{"compound": "surface dissociation step RhI3* + * → RhI2* + I* on Al/Rh-terminated RhAl(110)", "method": "optB88-vdW//rev-vdW-DF2", "remark": "the same calculation in rev-vdW-DF2 missed its lab check", "activation energy from the adsorbed reactant [eV]": 0.06, "transition-state energy referenced to the vapor-phase reactant [eV]": -5.99}